H-terminated Si(110) (one H per top-layer Si atom), tricarbonyl(trimethylenemethane)ruthenium adsorbed, 1.25 nm² surface unit cell by r²SCAN+rVV10 (remark: not checked against measurements) -> molecular ΔE_ads (negative for binding) -0.37 eV
bare Ru(0001) surface, reaction [C8H17S]* + Hf(NMe2)4 → NMe2* + [C8H17S]Hf(NMe2)3 (Hf(NMe2)4 = tetrakis(dimethylamido)hafnium) at a full inhibitor layer of 1-octanethiol (bound by OctSH → C8H17S* + ½ H2; 5.7 per nm²), 1.57 nm² supercell, gas pressure 10 Pa by transition-state theory on optB88-vdW//r²SCAN+rVV10 (remark: not checked against measurements; an inhibitor lifts off the surface, over an unknown barrier; from a constrained structure, not a true saddle; the final products' energy is unknown; with estimated vibrations) -> base-10 logarithm of the per-site net rate in s⁻¹ at 150 °C, assuming no competing reactions -101.3, base-10 logarithm of the per-site net rate in s⁻¹ at 250 °C, assuming no competing reactions -83.2, base-10 logarithm of the per-site net rate in s⁻¹ at 350 °C, assuming no competing reactions -70.9
a-Si3N4 with 4.3 NH2/nm² and 4.3 NH/nm², HfCl4 adsorbed on a full inhibitor layer of (3-aminopropyl)triethoxysilane (bound by APTES → SiC9H22NO3* + H*; 1.7 per nm²), less one molecule per cell,, 1.16 nm² surface unit cell by ωB97M-V//r²SCAN+rVV10 (remark: not checked against measurements; one patch of a glass that a learned potential made; the slab has a lower form) -> molecular ΔE_ads (negative for binding) -2.60 eV
a-SiO2 (4.1 OH/nm²), reaction [C8H17O3P]H* + HfCl4 → [C8H17O3P]HfCl3* + HCl at a full inhibitor layer of octylphosphonic acid (bound by OctPO3H2 + OH* → PC8H18O3* + H2O; 4.1 per nm²), less one molecule per cell,, 1.45 nm² supercell, gas pressure 10 Pa by transition-state theory on optB88-vdW//r²SCAN+rVV10 (remark: not checked against measurements; a higher saddle may lie on the way; from a constrained structure, not a true saddle; one patch of a glass that a learned potential made; the products lie above the transition state; the reference layer relaxed to a lower form; the slab has a lower form; with estimated vibrations) -> Arrhenius activation energy E_a with the adsorbed state as initial state, T = 250 °C 0.34 eV, log k (base 10, k in s⁻¹) for the surface reaction from the adsorbed state at 250 °C 9.0, log10 of the reaction probability at 250 °C -1.3
bare β-Mo2N(001), reaction Hf(NMe2)4 → Hf(NMe2)3* + NMe2* (Hf(NMe2)4 = tetrakis(dimethylamido)hafnium), 1.44 nm² surface unit cell by r²SCAN+rVV10 (remark: this method missed its lab check on barriers; its electronic state is in doubt; r2SCAN+rVV10's magnetism here may be an artefact; the saddle may be that of another motion; the slab has a lower form) -> activation energy from the adsorbed state 0.71 eV, apparent activation energy relative to the separated reactants -3.41 eV
a-HfO2 (6.7 OH/nm²), HfCl4 adsorbed on a full inhibitor layer of 1,2-ethanedithiol (bound by ethanedithiol + OH* → C2H5S2* + H2O; 3.3 per nm²), 1.19 nm² surface unit cell by optB88-vdW//r²SCAN+rVV10 (remark: not checked against measurements; one patch of a glass that a learned potential made) -> molecular ΔE_ads (negative for binding) -1.20 eV
clean TiN(100), reaction Ru(tmm)(CO)3 → Ru(tmm)(CO)2* + CO* (Ru(tmm)(CO)3 = tricarbonyl(trimethylenemethane)ruthenium) at a full inhibitor layer of diethyl disulfide (bound by Et2S2 → 2 C2H5S*; 2.8 per nm²), 1.78 nm² surface unit cell by r²SCAN+rVV10 (remark: not checked against measurements; its electronic state is in doubt) -> activation energy from the adsorbed state 2.46 eV
bare Cu(111) surface, reaction Ru(EtCp)2 → Ru(EtCp)* + EtCp* (Ru(EtCp)2 = bis(ethylcyclopentadienyl)ruthenium) at a full inhibitor layer of butylsilane (bound by SiH3(nBu) → SiC4H11* + ½ H2; 6.1 per nm²), less one molecule per cell,, 1.48 nm² supercell, gas pressure 10 Pa by transition-state theory on r²SCAN+rVV10 (remark: not checked against measurements; a surface atom is drawn up, over an unknown barrier; from a constrained structure, not a true saddle; its electronic state is in doubt; the final products' energy is unknown; with estimated vibrations) -> base-10 logarithm of the per-site net rate in s⁻¹ at 150 °C, assuming no competing reactions -55.4, base-10 logarithm of the per-site net rate in s⁻¹ at 250 °C, assuming no competing reactions -44.9, base-10 logarithm of the per-site net rate in s⁻¹ at 350 °C, assuming no competing reactions -37.7
bare Mo(110) surface, reaction [C5H7O2]* + MoF6 → F* + [C5H7O2]MoF5* at a full inhibitor layer of acetylacetone (enol) (bound by Hacac → C5H7O2* + ½ H2; 3.3 per nm²), 1.54 nm² supercell, gas pressure 10 Pa by transition-state theory on r²SCAN+rVV10 (remark: not checked against measurements; each molecule is taken to wait as the bound ion; the adsorbed precursor is ionized, so this holds only at about one per cell; the product can fall back, so it assumes a further step that takes 1 s; with estimated vibrations) -> base-10 logarithm of the per-site net rate in s⁻¹ at 250 °C, assuming no competing reactions -13.8, base-10 logarithm of the per-site net rate in s⁻¹ at 400 °C, assuming no competing reactions -8.2, base-10 logarithm of the per-site net rate in s⁻¹ at 550 °C, assuming no competing reactions -7.0
hydroxylated monoclinic ZrO2(-111) facet bearing 4.5 bridging OH groups per square nanometer, tetrakis(dimethylamido)zirconium adsorbed on a full inhibitor layer of butanethiol (bound by BuSH + OH* → C4H9S* + H2O; 3.0 per nm²), less one molecule per cell,, 1.33 nm² supercell, gas pressure 10 Pa by transition-state theory on r²SCAN+rVV10 (remark: not checked against measurements; it binds more strongly between the inhibitors; with estimated vibrations) -> log10(equilibrium coverage) of the molecularly adsorbed species at 250 °C, as a fraction of sites and with reactions neglected -7.0
amorphous MoO3 with 4.1 OH per nm² (a model of molybdenum's native oxide), carrying the product of O-H* + Ru(EtCp)(NC4H4) → O-Ru(EtCp)* + pyrrole, H2 adsorbed, 1.46 nm² surface unit cell by transition-state theory on rev-vdW-DF2//r²SCAN+rVV10 (remark: not checked against measurements; one patch of a glass that a learned potential made; the precursor's own reaction is doubtful) -> Arrhenius activation energy of molecular desorption at 250 °C 0.00 eV, log10 of the first-order rate constant for molecular desorption in s⁻¹ at 150 °C 12.5, log10 of the first-order rate constant for molecular desorption in s⁻¹ at 250 °C 12.5, log10 of the first-order rate constant for molecular desorption in s⁻¹ at 350 °C 12.5, log10 of the first-order rate constant for molecular desorption in s⁻¹ at 450 °C 12.5
bare W(110) surface, reaction Ta(NMe2)5 → Ta(NMe2)4* + NMe2* (Ta(NMe2)5 = pentakis(dimethylamido)tantalum) at a full inhibitor layer of aniline (bound by aniline → C6H6N* + ½ H2; 2.7 per nm²), less one molecule per cell,, 1.48 nm² surface unit cell by optB88-vdW//r²SCAN+rVV10 (remark: not checked against measurements) -> apparent activation energy relative to the separated reactants 0.73 eV, activation energy from the adsorbed state 1.97 eV, change in transition-state energy on inhibition, inhibited minus uninhibited, most favourable site on each surface 2.68 eV
amorphous Si2N2O slab bearing NH2 (1.7 nm⁻²), OH (3.4 nm⁻²) and NH (3.4 nm⁻²), bis(cyclopentadienyl)ruthenium adsorbed, 1.18 nm² supercell, gas pressure 10 Pa by transition-state theory on optB88-vdW//r²SCAN+rVV10 (remark: not checked against measurements; one patch of a glass that a learned potential made; the slab has a lower form) -> log10(equilibrium coverage) of the molecularly adsorbed species at 250 °C, as a fraction of sites and with reactions neglected -4.9
native-oxide model for ruthenium consisting of a disordered RuO2 layer on Ru(0001) with 3.8 OH per square nanometre, reaction [C4H9S]* + HfCl4 → Cl* + [C4H9S]HfCl3 at a full inhibitor layer of butanethiol (bound by BuSH + OH* → C4H9S* + H2O; 3.8 per nm²), 1.57 nm² supercell, gas pressure 10 Pa by transition-state theory on rev-vdW-DF2//r²SCAN+rVV10 (remark: not checked against measurements; from a constrained structure, not a true saddle; its electronic state is in doubt; one patch of a glass that a learned potential made; with estimated vibrations) -> Arrhenius activation energy E_a with the adsorbed state as initial state, T = 250 °C 1.28 eV, log k (base 10, k in s⁻¹) for the surface reaction from the adsorbed state at 250 °C 0.8, log10 of the reaction probability at 250 °C -10.5
bare Pt(111) surface, reaction Ru(tmm)(CO)3 → Ru(tmm)(CO)3* (between the inhibitors; Ru(tmm)(CO)3 = tricarbonyl(trimethylenemethane)ruthenium) at a full inhibitor layer of pyridine (bound by pyridine → C5H4N* + ½ H2; 4.2 per nm²), less one molecule per cell,, 1.67 nm² surface unit cell by optB88-vdW//r²SCAN+rVV10 (remark: not checked against measurements; the inhibitors move aside, over an unknown barrier; the top may be a constrained point on the way into the layer) -> apparent activation energy relative to the separated reactants 0.53 eV, activation energy from the adsorbed state 1.25 eV
bare Mo(110) versus hydroxylated monoclinic HfO2(-111), with 2.3 terminal OH and 2.3 bridging OH per nm², initial uptake of Mo(CO)6 with no inhibitor, gas-phase precursor at a pressure of 10 Pa by transition-state theory on r²SCAN+rVV10 (no better than guessing on published processes) (remark: this method missed its lab check on sticking probabilities; first steps on ideal surfaces, not a film's selectivity; the limits are for a further step that takes 1 s or no time; this approach missed its lab check on selectivity; uptake on Mo(110) may be too high) -> lower limit of log10 of the uptake rate on Mo(110) over that on crystalline HfO2 (150 °C) 2.4, lower limit of log10 of the uptake rate on Mo(110) over that on crystalline HfO2 (250 °C) 3.1, lower limit of log10 of the uptake rate on Mo(110) over that on crystalline HfO2 (350 °C) 3.5, upper limit of log10 of the uptake rate on Mo(110) over that on crystalline HfO2 (150 °C) 6.3, upper limit of log10 of the uptake rate on Mo(110) over that on crystalline HfO2 (250 °C) 8.5, upper limit of log10 of the uptake rate on Mo(110) over that on crystalline HfO2 (350 °C) 7.8
a-InGaZnO4 (6.9 OH/nm²), reaction [C6H6N]* + Ru(tmm)(CO)3 → [C6H6N]Ru(tmm)(CO)2* + CO (Ru(tmm)(CO)3 = tricarbonyl(trimethylenemethane)ruthenium) at a full inhibitor layer of aniline (bound by aniline + OH* → C6H6N* + H2O; 4.3 per nm²), less one molecule per cell,, 1.16 nm² surface unit cell by HSE06-D3(BJ)//r²SCAN+rVV10 (remark: not checked against measurements; a higher saddle may lie on the way; a spectator ligand has slipped on or left its metal; one patch of a glass that a learned potential made; the slab has a lower form) -> apparent activation energy relative to the separated reactants 2.65 eV, activation energy from the adsorbed state 3.36 eV